Computed values

r²SCAN+rVV10 run on pristine Ru(0001), tetrakis(dimethylamido)hafnium adsorbed on a full inhibitor layer of methoxytrimethylsilane (bound by SiMe3(OMe) → SiC4H11O* + ½ H2; 2.5 per nm²), less one molecule per cell,, in-plane cell area 1.57 nm² finished: shortest distance from the molecule's Hf to the surface's Ru = 3.04 Å, shortest distance from the molecule's N to the surface's Ru = 2.17 Å, height of the precursor's Hf above the undisturbed layer's top heavy atom = -1.7 Å, net Bader charge of the adsorbed molecule = 0.04 e